We ran rev-vdW-DF2 on the reaction Ru(cymene)(chd)* + O* → Ru(cyclo[C(CH(CH3)2)CHCHC(CH2)CHCH])(chd)* + OH* on Ru(0001) (chd: 1,3-cyclohexadiene, cymene: p-cymene) (remark: this method puts whole depositions too far uphill) and found that its reaction energy relative to isolated adsorbed species, without coadsorbate interactions is -2.09 eV. When interstitial H in m-zirconium oxide (energetically preferred configuration in each charge state) is calculated with DD-r²SCAN (remark: not checked against measurements), the lowest principal value of the defect elastic dipole, q = -1, Fermi energy at the valence-band maximum (expansion positive) is -1.6 eV, the middle of the three eigenvalues of the elastic dipole P, charge state q = -1, Fermi level pinned at the VBM, P > 0 for expansion is 3.4 eV and the largest principal value of the elastic dipole tensor in charge state -1 with the Fermi level at the VBM (positive for lattice expansion) is 9.1 eV. We ran transition-state theory on r²SCAN+rVV10 on one Ar atom in BPSG (Si₂₈B₆P₄O₇₅ model, Si:B:P = 14:3:2) (at one cell's bottleneck, in a ring of 5 Si, 1 B, 1 P and 7 O atoms, centred 2.24 Å from the nearest atom of the undisturbed glass, closest contact Ar to B 2.65 Å) (remark: not checked against measurements; the glass is a bond-switching model; uncertain by an order of magnitude or more; a real film may be far more permeable) and found that its decimal logarithm of the permeability P (mol m⁻¹ s⁻¹ Pa⁻¹) of that simulation cell in the dilute-gas limit at 25 °C is -29.0, its decimal logarithm of the permeability P (mol m⁻¹ s⁻¹ Pa⁻¹) of that simulation cell in the dilute-gas limit at 200 °C is -23.5, its decimal logarithm of the permeability P (mol m⁻¹ s⁻¹ Pa⁻¹) of that simulation cell in the dilute-gas limit at 400 °C is -20.7 and its decimal logarithm of the permeability P (mol m⁻¹ s⁻¹ Pa⁻¹) of that simulation cell in the dilute-gas limit at 900 °C is -17.9. When a suspended (110)-oriented film, 1.34 nm in thickness, of cubic Mo (molybdenum) [Im-3m, cubic] (6 monolayers) is calculated with PBEsol on rescaled r²SCAN geometries (remark: this method missed its lab check on elements' work functions), the work function is 4.67 eV. We ran r2SCAN on substitutional C_O in the a-Al₂O₃-based stack between TiN(001) electrodes, O excess 5.2 nm⁻² (2.0 Å from the terminating plane of the electrode at interface 1, local bonding 2 Al + 1 Ti, density per area 8.6×10¹³ cm⁻²) (remark: one site in one model) and found that its Bader charge transfer from defect to electrode, in electrons gained by the electrode is -0.19, its shortest bond length of the C atom, to Ti is 1.9 angstrom and its Bader charge on C is -1.69 e. We ran rev-vdW-DF2 on surface decomposition of AlH₃Cl* to AlH₂Cl* + H* on the Al termination of θ-CuAl₂(001) (remark: this method missed its lab check) and found that its forward barrier Ea,fwd, referenced to the adsorbed reactant is 0.56 eV. We ran r²SCAN+SOC on cubic Lu₄PdGa₁₂ intermetallic [Im-3m, cubic] (crystal structure from r2SCAN) and found that its G/A (ballistic) across (001) is 0.243 ×10¹⁵ S/m², its G/A (ballistic) across (110) is 0.243 ×10¹⁵ S/m² and its G/A (ballistic) across (111) is 0.249 ×10¹⁵ S/m². When a Zn atom (bonded to 4 O; 2.74 Å from the defect) at interstitial H (charge -1; as a hydroxyl; nearest metals Zn at 2.2 Å, Zn at 2.7 Å, In at 2.7 Å, Zn at 2.7 Å and Zn at 2.8 Å) in a-In–Ga–Zn–O with cation ratio In:Ga:Zn = 1:1:4 is calculated with HSE06 on r²SCAN geometries (remark: such values missed their lab check; a learned potential made the glass; it may ionize in a larger cell; metals trap two of the electrons, and in HSE06 such forms are almost never as stable as charge +1), the ⁶⁷Zn quadrupole coupling constant (C_Q) is 14.8 MHz. We ran RPBE//rev-vdW-DF2 on the reaction CHNH2* → CNH2* + H* on Ni/Si-terminated NiSi(111) (remark: not checked against measurements) and found that its reaction energy relative to isolated adsorbed species, without coadsorbate interactions is 0.42 eV. When the gas-phase dissociative electron attachment e⁻ + PbMe2 → PbMe + CH3⁻ is calculated with B2GP-PLYP-D3(BJ)//ωB97X-D3(BJ) (remark: not checked against measurements), the minimum energy thermochemically required for the reaction at 0 K is 1.89 eV. When the bcc Mo(110) / 11 atomic planes of Ta-terminated rock-salt TaN(111) / bcc Mo(110) junction (listed from the bottom up, matched at 6:5:6 surface cells, strained by up to 0.9%, each crystal's close-packed rows turned from the last one's by 19° then 19°) is calculated with r²SCAN + Landauer transport (remark: this method missed its lab check on sharp joins of pure metals; an idealized interface), the specific resistance (resistance × area) is 2.69 fΩ m², the electron reflection coefficient R (mean) is 76.0 % and the area-normalised Landauer conductance, G/A is 0.2820 ×10¹⁵ S/m². We ran PBEsol on r²SCAN geometries on Fe substituting for Zn at the (111) coherent twin boundary in cubic ZnTe (zinc telluride) [F-43m, cubic] (ortho-twin, in the +1 charge state) (remark: not checked against measurements) and found that its dopant segregation energy at the site closest to the fault plane, taken from the side of the polar fault with the lower dopant energy, negative values meaning segregation is favored is -0.013 eV. When the etch step *NbF2 + *F → NbF3(g) (the Nb is an adatom, and takes F from the terrace) on Nb(110) whose terrace holds 0.8 F atoms per nm² (1.23 nm² supercell) is calculated with r²SCAN+rVV10 (remark: not checked against measurements), the ΔE_rxn (to adsorbed products) is 0.63 eV. When an In atom (bonded to 6 O; 3.93 Å from the defect) at an O vacancy holding two H (charge 0; as two H on metals; the missing O was bonded to 2 In and 1 Ga; nearest metals Ga at 1.8 Å, In at 2.1 Å, Zn at 3.0 Å, In at 3.2 Å and Zn at 3.4 Å) in a-In–Ga–Zn–O with cation ratio In:Ga:Zn = 5:1:6 is calculated with HSE06 on r²SCAN geometries (remark: such values missed their lab check, which had only other elements; a learned potential made the glass; includes a lasting rearrangement of the glass), the ¹¹⁵In nuclear quadrupole coupling constant (C_Q) is -182 MHz. We ran r2SCAN on diffusion of the Si vacancy along the coherent interface of C54 TiSi2(001) with O-terminated α-quartz SiO2(0001) (matched at 1:1 surface cells, rotated by 0.1°, SiO2 strained by -2.9% and -3.4%, with a the shortest axis and c the longest) (remark: this method missed its lab check; an idealized interface) and found that its segregation energy relative to the same defect in bulk TiSi₂ (negative = favourable) is -2.41 eV. We ran one-shot HSE06 on r²SCAN+rVV10 orbitals and geometries on an isolated slab with 6 metal-atom layers built from bulk P21/c HfO₂ in the (-111) orientation (aluminum doping in the outermost cation plane, 2 Al in place of Hf plus 1 O vacancy per 44 Å², bare surfaces) (remark: the same calculation in r2SCAN+rVV10 missed its lab check) and found that its ΔE_seg vs. mid-slab site (< 0 if segregation is favored) is -0.643 eV per Al.